Simulation summary

ωB97M-V with measured sublimation enthalpies and rev-vdW-DF2's formation energy of the solid predicts that the reaction TiI4(g) + 2 SiHCl3(g) + 4 H2(g) → TiSi2(s) + 6 HCl(g) + 4 HI(g) (remark: this method missed its lab check) has a heat of reaction at 298 K (ΔH) of 5.93 eV.

ωB97M-V with measured sublimation enthalpies gives the reaction WF₆(g) + 3/2 CH₃OH(g) → W(s) + 3/2 CO(g) + 6 HF(g), per W atom deposited (remark: this method missed its lab check) a heat of reaction at 298 K (ΔH) of 3.33 eV.

CCSD(T) with measured sublimation enthalpies and rev-vdW-DF2's formation energy of the solid predicts that the formation of Ti₅Si₃(s) + 10 C₆H₆(g) + 6 SiHI₃(g) + 6 H₂(g) from 5 Ti(C₆H₆)₂(g) + 9 SiH₂I₂(g) has a heat of reaction at 298 K (ΔH) of -6.03 eV.

ωB97M-V with measured sublimation enthalpies and rev-vdW-DF2's formation energy of the solid gives the reaction Al(CH3CH(CH2)CH3)3(g) + Ru(EtCp)2(g) → RuAl(s) + 3 CH3C(CH2)CH3(g) + 14/3 CH3CCH(g) + 7/6 H2(g) (remark: this method missed its lab check) a heat of reaction at 298 K (ΔH) of 8.65 eV.

ωB97M-V with measured sublimation enthalpies gives the reaction Rh(EtCp)(chd)(g) + 14 H2O(g) → Rh(s) + C6H6(g) + 7 CO2(g) + 39/2 H2(g) (chd: 1,3-cyclohexadiene) (remark: this method missed its lab check) a heat of reaction at 298 K (ΔH) of 5.53 eV.

ωB97M(2) with measured sublimation enthalpies and rev-vdW-DF2's formation energy of the solid gives the reaction Ni(CH2CHCH2)Cp(g) + SiCl4(g) + 3 H2(g) → NiSi(s) + CpH(g) + CH3CHCH2(g) + 4 HCl(g) (remark: the same calculation in ωB97M-V missed its lab check) a heat of reaction at 298 K (ΔH) of 2.36 eV.

ωB97M(2) with measured sublimation enthalpies predicts that the reaction Ru(acac)3(g) + 23/2 O3(g) → Ru(s) + 15 CO2(g) + 21/2 H2O(g) (acac: acetylacetonate) (remark: the same calculation in ωB97M-V missed its lab check) has a heat of reaction at 298 K (ΔH) of -96.19 eV.

ωB97M-V with measured sublimation enthalpies and rev-vdW-DF2's formation energy of the solid predicts that the reaction Co(iPr-amd)2(g) + 2 SiHCl3(g) → CoSi(s) + 2 CH3CH(CH3)NC(CH3)NC(CH3)CH3(g) + SiCl4(g) + H2(g) + 2 HCl(g) (iPr-amd: N,N'-diisopropylacetamidinate) (remark: this method missed its lab check) has a heat of reaction at 298 K (ΔH) of 1.27 eV.

ωB97M(2) with measured sublimation enthalpies and rev-vdW-DF2's formation energy of the solid predicts that the reaction 2 Ni(iPr-dad)2(g) + SiCl4(g) → Ni2Si(s) + 2 iPr-dad(g) + 6 C2H4(g) + 4 HCN(g) + 4 HCl(g) (iPr-dad: 1,4-diisopropyl-1,4-diazabutadiene) (remark: the same calculation in ωB97M-V missed its lab check) has a heat of reaction at 298 K (ΔH) of 10.98 eV.

ωB97M-V with measured sublimation enthalpies and rev-vdW-DF2's formation energy of the solid gives the reaction Co(Me-amd)2(g) + 2 SiH3N(CH3)2(g) → CoSi2(s) + 2 CH3CHNCH3(g) + 2 CH3NCH2(g) + 2 HCN(g) + 5 H2(g) (Me-amd: N,N'-dimethylacetamidinate) (remark: this method missed its lab check) a heat of reaction at 298 K (ΔH) of 3.18 eV.

ωB97M-V with measured sublimation enthalpies gives the reaction NiCp2(g) + 25 O3(g) → Ni(s) + 10 CO2(g) + 25 O2(g) + 5 H2O(g) (remark: this method missed its lab check) a heat of reaction at 298 K (ΔH) of -102.96 eV.

CCSD(T) with measured sublimation enthalpies and rev-vdW-DF2's formation energy of the solid predicts that the reaction Ni(tmeda)Cl2(g) + 8/3 SiH3CH3(g) → NiSi2(s) + tmeda(g) + 2/3 SiHCl3(g) + 4/3 C2H4(g) + 5 H2(g) (tmeda: tetramethylethylenediamine) has a heat of reaction at 298 K (ΔH) of 0.56 eV.

CCSD(T) with measured sublimation enthalpies predicts that the reaction Ir(hfac)(CO)2(g) + 7 H2O(g) → Ir(s) + CF3CHO(g) + 5 CO2(g) + 11/2 H2(g) + 3 HF(g) (hfac: hexafluoroacetylacetonate) has a heat of reaction at 298 K (ΔH) of 0.53 eV.

ωB97M(2) with measured sublimation enthalpies and rev-vdW-DF2's formation energy of the solid gives the reaction NiCp2(g) + 3 Al(N(CH3)2)3(g) → NiAl3(s) + 9 CH3NCH2(g) + 5 C2H2(g) + 9/2 H2(g) (remark: the same calculation in ωB97M-V missed its lab check) a heat of reaction at 298 K (ΔH) of 20.51 eV.

CCSD(T) with measured sublimation enthalpies predicts that the reaction 1/2 [Cu(Me-amd)]2(g) + Zn(C2H5)2(g) → Cu(s) + Zn(Me-amd)(C2H5)(g) + 1/2 C2H4(g) + 1/2 C2H6(g) (Me-amd: N,N'-dimethylacetamidinate) has a heat of reaction at 298 K (ΔH) of -0.58 eV.

ωB97M(2) with measured sublimation enthalpies predicts that the reaction Pt(MeCp)(CH3)3(g) + 41/2 O3(g) → Pt(s) + 9 CO2(g) + 11/2 H2(g) + 41/2 O2(g) + 5/2 H2O(g) (remark: the same calculation in ωB97M-V missed its lab check) has a heat of reaction at 298 K (ΔH) of -81.92 eV.